Calculated properties

crystal; symmetry; method; modulus of rigidity [GPa]; elastic modulus (E) [GPa]
BaGd2Se6; Immm; r2SCAN; 23; 59